DFT results

According to PBE0@PBE, rhombohedral B6Sb [R-3m] has a calculated bandgap energy of 3.53 eV.
According to vdW-DF-cx, Cd2HfPbO6 [I4/m] has a calculated bandgap energy of 0.58 eV.